Computed values

Within r2SCAN+D3(BJ)-ATM, As4 Bi1 Ga4 In4 Sb3 (space group #160) is found to have an energy of mixing from InGaAsBi and InGaAsSb in the R3m structure of 1.909 meV/atom.
As4 Bi3 Ga4 In4 Sb1 (space group #160) was studied in LDA, where its energy of mixing from InGaAsBi and InGaAsSb in the R3m structure equals 0.916 meV/atom.